Simulation summary

the reaction AlH3(N(CH3)3)* → AlH3* + N(CH3)3* on Ru(0001) precovered with 2.5 acac per nm² (1.59 nm² cell, acac: acetylacetonate) was studied in RPBE//rev-vdW-DF2 (remark: the barrier may be too high, as the path starts above the reactants' lowest state; only an estimate, as no saddle converged; the clean surface's cell may differ in width), where its change in transition-state energy from the clean surface, with both energies relative to the gas equals 1.44 eV.